Calculated properties

amorphous InGaZnO4 generated with a cooling rate of 3 K/ps, Zn atom (bonded to 4 O at 1.89 to 2.04 Å), pristine, quenched model 5 | HSE06 on r²SCAN geometries (remark: such values missed their lab check; a learned potential made the glass) | quadrupole coupling C_Q of ⁶⁷Zn 17.9 MHz
dissociation of adsorbed CHCC into adsorbed CH and C2 on the Si-terminated (112) surface of tetragonal MoSi2 | RPBE//rev-vdW-DF2 (remark: the surface itself rearranges; a much lower path may exist) | activation barrier from the adsorbed reactant 2.35 eV
single Cr adatom on clean TiN(100) | transition-state theory on RPBE with r²SCAN+rVV10's prefactor (remark: the same calculation in r2SCAN+rVV10 missed its lab check on barriers; the program warned about an electronic state) | rate per path of hopping in the easiest direction (25 °C) 4.2e+06 s⁻¹ | rate per path of hopping in the easiest direction (100 °C) 6.1e+07 s⁻¹ | rate per path of hopping in the easiest direction (250 °C) 1.3e+09 s⁻¹ | rate per path of hopping in the easiest direction (400 °C) 7.2e+09 s⁻¹
thermal ALD of Mo on Mo(110) using Mo(N(CH3)2)4 and HCOOH, doses: 10 Pa for 2 s then 100 Pa for 10 s, with 5 s purges | a mean-field microkinetic model on r²SCAN+rVV10//rev-vdW-DF2 (worse than guessing on published processes) (remark: this model missed its lab check; the model has no sink for the precursor's carbon, so any that stays limits growth; saturation is unsure, as dense layers rebuild the surface; no growth of Mo, with solid MoO2 favoured; that may be false, as this functional puts deposition too far uphill; not yet steady) | net Mo growth per cycle (100 °C) 0.11 atoms/nm²